Simulation summary

compound & system & method & remark & result \\
\hline
CHCHCHCHCH on O-precovered Rh(111) (9.9 O/nm²) & A = 1.01 nm² & rev-vdW-DF2 & the layer rearranges into a higher form than its reference, and a lower one may exist; the search may have missed a lower arrangement of the layer & shortest interfacial C–Rh bond, adsorbate C to surface Rh 2.02 Å; longest C-C bond length in the adsorbate 1.46 Å \\
CH$_{2}$CCH$_{2}$ adsorbed on the Al/Rh-terminated RhAl(110) surface & - & rev-vdW-DF2 & - & shortest interfacial C–Rh bond, adsorbate C to surface Rh 2.19 Å; shortest interfacial C–Al bond, adsorbate C to surface Al 2.00 Å; C–H bond distance in the adsorbate 1.10 Å; C-C bond length of the adsorbed species 1.44 Å \\
adsorbed CH$_{2}$CCH$_{2}$ on the Si-terminated (011) surface of MnP-type RhSi (axis convention b < a < c) & - & rev-vdW-DF2 & - & shortest interfacial C–Rh bond, adsorbate C to surface Rh 2.27 Å; shortest interfacial C–Si bond, adsorbate C to surface Si 1.92 Å; largest C-H bond length inside the adsorbate 1.10 Å; longest C-C bond length in the adsorbate 1.53 Å \\